[r²SCAN+rVV10 on rescaled rev-vdW-DF2 geometries] B substituting for one Al atom at a depth of 2.1 Å in Al/Co-terminated CoAl(110) (remark: the same calculation in rev-vdW-DF2 missed its lab check on pure metals; the slab may have a lower magnetic state): substitutional incorporation energy (B source: gaseous BH3 minus 3/2 H2, Al sink: crystalline Al) = 0.62 eV, ΔE_seg (this site minus the equivalent site at 4.1 Å depth) = -0.46 eV
[B3LYP-D4/C-PCM] first transition state in the aqueous cleavage of the Si-N bond of Si(NH2)2(OH)-N(SiH3)2 (a cluster model of silicon nitride) by F⁻, 3 further explicit waters, etchant at 1 mol/L, associative path; at this point: Si-F forms: length of the Si–N bond to the leaving group = 1.789 angstrom, imaginary frequency magnitude = 132 cm^-1, length of the forming Si–F bond = 2.215 angstrom, ∠(forming bond, bond to LG) = 178 deg
[PBE0-D3(BJ)] gas-phase reaction GeH3(NEt2) → GeH2 + HNEt2: magnitude of the imaginary vibrational frequency at the first-order saddle point = 1472 cm^-1, TS Ge-H bond distance (cleaving bond) = 1.612 angstrom, TS Ge-N bond distance (cleaving bond) = 1.993 angstrom, RTS(N-H) for bond formation = 1.507 angstrom
[GGA-PBEsol] NiSi (space group Pnma), randomly placed Si atoms on Ni sites, 12.0 per 100 lattice sites, or 24% of the Ni sites (remark: many defects may have changed form on relaxing; a cell changed shape, which a film might not allow): d_min(Ni–Ni) = 2.31 angstrom, smallest separation between any nickel atom and its nearest silicon neighbour = 2.17 angstrom, d_min(Si–Si) = 2.37 angstrom
[rev-vdW-DF2 on r²SCAN+rVV10 geometries] hydrogenated amorphous silicon carbonitride (SiCN:H) with 21% H (modelled as Si46N32C26H28), one triplet O2 molecule, at one cell's bottleneck, in a ring of 8 Si, 4 C and 4 N atoms, centred 1.68 Å from the nearest atom of the undisturbed glass, closest contact O to H 1.87 Å (remark: not checked against measurements; the glass is a bond-switching model; the search can miss sites where the gas takes an electron or reacts; for the intact gas, which may also react with the glass): bottleneck energy of the easiest permeation path through the glass, relative to the permeant in vacuum = 1.16 eV, energy barrier for diffusion along the easiest path through the glass (highest point minus lowest-energy site) = 1.47 eV
[HSE06-D3//r²SCAN+rVV10] AlMe2Cl adsorbed on AlN(10-10), with one NH2 on each top Al and one H on each top N, adsorbed as the whole molecule, 1.08 per square nanometre (remark: not checked against measurements; counts from the monomer, though the vapour can be largely dimers): Ead (negative values indicate attraction to the surface) = -1.94 eV
[RPBE//r²SCAN+rVV10] HfF4(100), reaction Hf(CH3)* + 3 F* → Hf vacancy + HfF3(CH3)(g) at a top Hf atom (originally bonded to 6 F), 1.52 nm² slab cell (remark: not checked against measurements): energy required for desorption of the etch product = 0.62 eV
[GGA-PBEsol] bixbyite In2O3 (space group Ia-3), Nb atom occupying an In lattice site, indium site of C2 point symmetry, defect with charge +2 e: Nb-O bond length (2 nearest O atoms) = 1.95 angstrom, Nb–O bond-stretching force constant (2 nearest O neighbours) = 9.8 eV/Å², 3rd to 4th shortest Nb–O interatomic distance = 1.96 angstrom, Nb–O bond-stretching force constant k (3rd–4th closest O atoms) = 9.1 eV/Å², niobium–oxygen separation for the 5th to 6th closest neighbouring oxygen atoms = 2.16 angstrom, radial spring constant between niobium and the 5th to 6th closest oxygen atoms = 2.0 eV/Å²
[r²SCAN-D4/SMD//B3LYP-D4 with no outer waters] aqueous conversion of [Ru(C6H4O2)2(H2O)2]⁻ (octahedral, doublet, ligand bound by 4 phenolic O) to [Ru(C6H4O2)2]⁻ (square planar, quartet, ligand bound by 4 phenolic O), balanced by liquid water; ligand, in any protonation state: catecholate (remark: not checked against measurements): standard Gibbs energy change (ΔG°, 25 °C) = 11.0 kJ mol⁻¹
[ωB97M-V//ωB97X-D3(BJ)] gaseous C2F5Br, name: bromopentafluoroethane (remark: not checked against measurements; spin-contaminated): negative-ion vertical detachment energy = 3.15 eV
[r²SCAN+rVV10] bare W(110) surface, reaction CHO2* → H* + CO2 at a full inhibitor layer of HCOOH (bound by HCOOH → CHO2* + ½ H2; 7.4 per nm²), in-plane cell area 1.48 nm² (remark: this method missed its lab check on layers' densities and losses): reaction energy ΔE, products in the adsorbed state = 0.35 eV, E_rxn, separated final state = 1.93 eV, ΔE_des (gaseous product) = 1.59 eV
[ωB97M-V//ωB97X-D3(BJ)] metathesis reaction RhCl3 + Al(C2H5)3 → Rh(C2H5)Cl2 + Al(C2H5)2Cl in the gas phase: Eckart tunneling coefficient of the highest-lying transition state at 100 °C = 1, Eckart tunneling coefficient of the highest-lying transition state at 200 °C = 1, Eckart tunneling coefficient of the highest-lying transition state at 300 °C = 1, Eckart tunneling coefficient of the highest-lying transition state at 400 °C = 1
[transition-state theory on r²SCAN+rVV10] Ir adatom on Mo(211) (remark: this method missed its lab check on barriers; the program warned about an electronic state; the slab's magnetism may be an artefact): rate constant k_hop(25 °C) per path, easiest direction = 38 s⁻¹, rate constant k_hop(100 °C) per path, easiest direction = 5200 s⁻¹, rate constant k_hop(250 °C) per path, easiest direction = 1.5e+06 s⁻¹, rate constant k_hop(400 °C) per path, easiest direction = 3.3e+07 s⁻¹
[r²SCAN] melt-quenched amorphous InGaZnO4 (quench rate 3 K/ps), O atom (bonded to 2 In and 1 Zn; 2.37 Å from the defect) at an O vacancy holding one H (charge +1; as H on metal; the missing O was bonded to 2 In, 1 Ga and 1 Zn; nearest metals Ga at 1.6 Å, Zn at 2.0 Å, In at 2.2 Å, In at 2.6 Å and Zn at 3.3 Å) (remark: such values missed their lab check; a learned potential made the glass): ¹⁷O quadrupole coupling C_Q (eQV_zz/h) = 6.44 MHz, electric field gradient asymmetry parameter = 0.46
[ωB97M-V/SMD//B3LYP-D4] second transition state for cleavage of the Si-N bond in the silicon nitride cluster model Si(OH)2F-NHSiH3 by aqueous HF2⁻, 3 further explicit waters, etchant at 1 mol/L, associative path; at this point: 2 H transfers: Wiberg bond index of the Si–N bond to the leaving group = 0.58, IAO atomic charge at the Si centre = 1.92 e, leaving N atom charge (IAO) = -1.07 e
[ωB97M-V//r²SCAN+rVV10] MeCHO adsorbed on Si(100)-(2×1), with one Cl on each dimer atom, coverage 0.85 per nm², reacted: its O on 1 Si, 1 of its C on 1 Si, inserted into a surface bond, and in the surface 1 Si-Si bond opened (remark: not checked against measurements; other products may be lower): energy change on reactive adsorption of the gas-phase molecule (negative if exothermic) = -1.29 eV